* dehydrated surface of amorphous SiO2 bearing strained, exposed Si centers and 1.4 free OH groups per square nanometer, reaction O-H* + Ru(tmm)(CO)3 → O-Ru(CO)3(tmm·H)* (Ru(tmm)(CO)3 = tricarbonyl(trimethylenemethane)ruthenium) at a full inhibitor layer of (dimethylamino)trimethylsilane (bound by SiMe3(NMe2) → SiC3H9* + C2H6N*; 0.7 per nm²), 1.45 nm² supercell: r2SCAN+rVV10 (remark: one patch of a glass that a learned potential made; the slab has a lower form) Bader atomic charge of the O atom taking part in the reaction, at the transition state -1.48 e, Bader atomic charge of the H atom taking part in the reaction, at the transition state 0.61 e, Bader atomic charge of the Ru atom taking part in the reaction, at the transition state 0.95 e, Bader atomic charge of the C atom taking part in the reaction, at the transition state -0.15 e
* hydroxylated monoclinic HfO2(-111), with 2.3 terminal OH and 2.3 bridging OH per nm², reaction OH* + BuSH → SBu* + H2O (BuSH = butanethiol), 1.31 nm² cell: r2SCAN+rVV10 Bader atomic charge of the O atom taking part in the reaction, at the transition state -1.22 e, Bader atomic charge of the S atom taking part in the reaction, at the transition state -0.43 e, Bader atomic charge of the H atom taking part in the reaction, at the transition state 0.37 e